Task: estimate the hybrid DFT (HSE06) result for the point defect Au_Cd (site 2 of 2) in AcCd2BiO6 in R3 (1 in 6) (remark: doubtful).
Answer: theoretical largest energy gap near the Fermi level 1.405 eV